Calculations on one Pd atom on free-standing monolayer h-BN with a single N vacancy with HSE06+rVV10 on r2SCAN+rVV10 geometries (remark: the same calculation in r2SCAN+rVV10 missed its lab check) yield a binding strength at the deepest site, measured from the isolated atom (positive if bound) of 4.55 eV, a ΔE_TS for atom permeation, referenced to the gas-phase atom of -0.65 eV, a most favorable site energy, adatom on the perfect sheet as reference of -3.56 eV and an energy at the top of the pass-through path measured from the adatom state on the pristine monolayer of 0.34 eV.
With DFT (r2SCAN), we obtain for a Ga atom (neighbours O at 1.91, 1.91, 1.93 and 2.00 Å; nearest metal Ga at 2.92 Å; 1.89 Å from the defect) with the most spin in its sphere at an O vacancy (charge +1; the missing O was bonded to 3 Ga; nearest metals Ga at 1.7 Å, Ga at 1.9 Å, Ga at 2.4 Å, Ga at 3.3 Å and Ga at 3.6 Å) in amorphous Ga2O3 (remark: not checked against measurements; a learned potential made the glass; this method's Ga and In couplings were 30 to 70% too small in two measured radicals; the isotropic part lacks core polarization; this form is never the stable one in HSE06) a ⁶⁹Ga isotropic hyperfine coupling constant of 1145 MHz, a smallest-magnitude ⁶⁹Ga A-tensor principal value of 1108 MHz, a ⁶⁹Ga hyperfine principal value (intermediate in magnitude) of 1110 MHz and a largest-magnitude principal value of the ⁶⁹Ga hyperfine tensor of 1217 MHz.
With DFT (r2SCAN), we obtain for the S–S solute pair (both atoms on Cu lattice sites) in copper (Cu) [Fm3̄m, cubic] (108-site supercell) (remark: this method missed its lab check on indium's pairs in Cu and Ag; the two sharing one site, which wasn't tried, may be lower; the interaction reaches far, so further shells and periodic images may matter) a binding energy E_b in the most energetically favorable arrangement identified (positive values indicate attraction) of 0.376 eV.
With r2SCAN+rVV10, we obtain for the reaction AsH3(g) + H* → AsH2* + H2(g) (exchange with a surface group; the two bonds swap partners) at a surface Si atom on H-covered Si(111) (1.15 nm² cell) a saddle-point distance R(As···Si) of the bond formed in the reaction of 2.87 Å, a H-H distance at the transition state (a bond that the reaction forms) of 0.95 Å, a saddle-point distance R(As···H) of the bond broken in the reaction of 1.82 Å, a saddle-point distance R(Si···H) of the bond broken in the reaction of 1.82 Å and a lower limit for the imaginary reaction-coordinate frequency of the activated complex of 888 1/cm.
Calculations on the Ge(Si)-Oᵢ associate in α-quartz silicon(IV) oxide [P3₂21, trigonal] (charge 0, C1 symmetry, local vibrational mode: the only one, an asymmetric O-O-Si stretch, in a phonon gap) with HSE06 at r2SCAN's lattice (remark: its lab check passed, but had no case like this) yield a vibrational frequency in the harmonic approximation of 1053 1/cm.
With ωB97M-V/C-PCM//B3LYP-D4, we obtain for the reaction H₂O + Ti(OH)₃(OTiF₃) → TiF₃(OH) + Ti(OH)₄ in aqueous solution (undissociated molecules at 1 mol/L in pure water, no explicit solvent) (remark: checked against only a few measurements) a Δ_rG(25 °C) of 13.5 kJ/mol.
With PBE0-D3(BJ) on r2SCAN+rVV10 geometries, we obtain for one HCl molecule in borophosphosilicate glass with three B and two P to 14 Si (modelled as Si28B6P4O75) (at one cell's bottleneck, in a ring of 7 Si, 2 B and 9 O atoms, centred 2.1 Å from the nearest atom of the undisturbed glass, closest contact H to O 1.95 Å) (remark: not checked against measurements; the glass is a bond-switching model; for the intact gas, which may also react with the glass; the top is approximate, as no saddle converged) an energy barrier for permeation from the gas phase to the highest saddle point on the most favourable path through the glass of 0.61 eV and a diffusion barrier (highest point on the lowest-barrier path through the glass, relative to the lowest-energy site) of 1.14 eV.
With DFT (r2SCAN), we obtain for a Ga atom (bonded to 4 O; 2.49 Å from the defect) at interstitial H (charge -1; as H on metal; nearest metals Ga at 1.7 Å, Zn at 1.8 Å, Ga at 2.5 Å, In at 2.9 Å and In at 3.2 Å) in amorphous InGaZnO4 (cooled at 3 K/ps) (remark: not checked against measurements; a learned potential made the glass; usually not the lowest form at this charge; without the cell's charged background, about 0.2 eV higher per unit of positive charge; with the core hole its sign may differ) a Ga 1s binding energy shift in the initial-state approximation, relative to the Ga mean in the pristine film of 0.22 eV and an initial-state Ga 1s core-level shift (CLS) from the same atom's binding energy in the pristine structure of 0.28 eV.
Calculations on a C atom (bonded to 3 H and C; one of 3 alike) of intact adsorbed InEt3 on hydroxylated α-Al2O3(0001), with 15.3 bridging OH per nm² (coverage 0.73 per nm²) with r2SCAN ΔSCF on r2SCAN+rVV10 geometries (remark: not checked against measurements) yield a core-level C 1s binding-energy shift (relative to C bonded to 3 H and C in gaseous InEt3) of -1.35 eV, an initial-state part of the C 1s shift (relative to C bonded to 3 H and C in gaseous InEt3) of -0.50 eV and a final-state (screening) part of the C 1s shift (relative to C bonded to 3 H and C in gaseous InEt3) of -0.85 eV.
With LC-ωPBE-D3(BJ)/SMD//B3LYP-D4 with no outer waters, we obtain for the aqueous conversion of [SnCl(H2O)5]³⁺ (octahedral, singlet) to [SnCl(H2O)6]³⁺ (pentagonal bipyramidal, singlet) (balanced by liquid water) (remark: not checked against measurements) a ΔG° at 25 °C of 20.3 kJ/mol.
With HSE06 on r2SCAN geometries, we obtain for an O atom (bonded to 4 In; 3.62 Å from the defect) at an O vacancy (charge +2; the missing O was bonded to 2 In, 1 Ga and 1 Zn; nearest metals Zn at 2.0 Å, Ga at 2.4 Å, In at 2.4 Å, In at 2.4 Å and Zn at 3.2 Å) in amorphous multicomponent oxide with In, Ga and Zn cations in a mole ratio of 2:1:2 (remark: such values missed their lab check; a learned potential made the glass; includes a lasting rearrangement of the glass) a ¹⁷O C_Q of -0.73 MHz.
Calculations on the reaction 1/2 [Cu(iPr-amd)]2(g) + 7/2 [Al(CH3)2Cl]2(g) + 7/2 H2(g) → CuAl2(s) + Al(iPr-amd)(CH3)2(g) + 4 Al(CH3)3(g) + 7 HCl(g) (iPr-amd: N,N'-diisopropylacetamidinate) with ωB97M(2) with measured sublimation enthalpies and rev-vdW-DF2's formation energy of the solid (remark: the same calculation in ωB97M-V missed its lab check) yield a reaction enthalpy at 298 K of 10.95 eV.
With ωB97M-V//ωB97X-D3(BJ), we obtain for the gas-phase dissociation SeH(OMe)⁻ → SeH⁻ + OCH3 (remark: not checked against measurements) a D(0 K) of 0.53 eV.
Calculations on gaseous MgS (name: magnesium monosulfide) with binary-encounter-Bethe (BEB) theory on Hartree-Fock orbitals with an ωB97M-V threshold (remark: not checked against measurements) yield a peak electron-impact total ionization cross section (TICS) of 10.3 Å² and an electron energy E_max at peak ionization cross section of 42 eV.
With DFT (r2SCAN), we obtain for a Pᵢ center in cubic gallium monophosphide (charge -1, atom: Ga with 4 P at 2.25 to 2.38 Å, 2.2 Å from the defect) a QTAIM atomic charge of Ga in the ground state of 0.76 e and a change in Ga Bader charge relative to the perfect crystal of -0.04 e.
With r2SCAN+rVV10, we obtain for the band of the antisymmetric Ti-O stretch of O bonded to three Ti (22 modes per cell) on TiN(111), with a full layer of O in the places of the next N (0.9 nm² cell) (remark: such values missed their lab check in r2SCAN+rVV10; an idealized termination; less sure, as it couples to atoms that were held) an intensity-weighted centroid of the harmonic frequencies of 412 1/cm.
With r2SCAN+rVV10//rev-vdW-DF2, we obtain for surface-bound C₂H₆ on (210)-oriented HfSi (silicon termination, axial lengths b < c < a) (remark: the same calculation in rev-vdW-DF2 missed its lab check) an adsorption energy ΔE_ads (exothermic negative) of -0.48 eV and a formation energy referenced to gas-phase CH₄ and H₂ of 0.32 eV.
With DFT (LDA), we obtain for Sn-doped rutile TiO₂ (1 Sn replacing Ti in 8 formula units) ((110) film clamped to the lattice of IrO2, space group P1) (remark: not checked against measurements) a strain energy E_strain relative to the zero-stress cell of 127.6 meV per formula unit, an average in-plane stress (tensile positive) of 5.8 GPa, an ε_in-plane imposed through the basal lattice constant (tensile strain positive) of -3.01 % and an in-plane strain ε_∥ applied via c (> 0 for tension) of 6.32 %.
Calculations on single Pt atom on Se-deficient freestanding monolayer 1T-PtSe₂, with a closest pair of Se atoms removed from the top and bottom surfaces (where it lands, in a periodic sheet of 46 atoms) with HSE06+rVV10 on r2SCAN+rVV10 geometries yield a top filled electronic level, measured from the vacuum level on the side where the atom sits of -5.70 eV and a lowest unoccupied molecular orbital (LUMO) energy with respect to the vacuum on the atom's side of the sheet of -4.55 eV.
Calculations on the reaction Si-H + H2O → Si-OH + H2 of one molecule with one Si-H bond in a-Si:H with C_H = 10 at.% (simulation cell: H₁₂Si₁₀₈) (at one 1.5 Å bond picked for a low transition state, with the attacked Si bonded to H at 1.50, Si at 2.30, Si at 2.32 and Si at 2.32 Å, and the leaving H to 1 Si, in the product) with r2SCAN+rVV10 (remark: a learned potential made the glass) yield a net atomic charge on the attacked Si (Bader) of 1.03 e and a Bader charge on the O atom of the molecule of -1.47 e.
With hybrid DFT (HSE06), we obtain for a Mn(Ga) center in wurtzite gallium mononitride (charge 0, spin 2, about C3v symmetry, nucleus: N with 3 Ga at 1.92 to 1.96 Å and 1 Mn at 2.00 Å, 2.0 Å from the atom with the most spin, mean of 3 alike) a nitrogen-14 hyperfine interaction tensor eigenvalue closest to zero of 1.25 MHz, a ¹⁴N principal hyperfine coupling constant (middle by magnitude) of 2.68 MHz, a largest-magnitude principal value of the ¹⁴N hyperfine tensor of 4.03 MHz and a core-polarization contribution to the ¹⁴N isotropic hyperfine coupling constant of -0.33 MHz.
Calculations on the surface reaction HN(CH₃)₂_ads → N(CH₃)₂_ads + H_ads on C54-type TiSi₂(131) terminated by both Si and Ti atoms (axis convention a < b < c) with RPBE//rev-vdW-DF2 (remark: not checked against measurements) yield a reaction energy at infinite separation of the adsorbed species of 0.32 eV.
With r2SCAN+rVV10, we obtain for a shorted capacitor of wurtzite GaN (0001) between Re(0001) electrodes (8 cation planes thick, hcp Re strained to fit the film, abrupt single-domain model, planes counted from the interface that the polarization points away from) (remark: not checked against measurements) a LDOS at E_F (cation plane 7) of 0.018 per eV per cation and a LDOS at E_F (cation plane 8) of 0.052 per eV per cation.
With binary-encounter-Bethe (BEB) theory on Hartree-Fock orbitals with an ωB97M-V threshold, we obtain for gaseous La(OH)2 (name: dihydroxolanthanum) (remark: not checked against measurements; Hartree-Fock's electronic state may differ from DFT's) a 8 eV total electron ionisation (EI) cross-section of 2.22 Å², a 10 eV total electron ionisation (EI) cross-section of 3.16 Å², a 12 eV total electron ionisation (EI) cross-section of 3.76 Å², a 15 eV total electron ionisation (EI) cross-section of 4.78 Å², a 20 eV total electron ionisation (EI) cross-section of 6.32 Å² and a 30 eV total electron ionisation (EI) cross-section of 8.11 Å².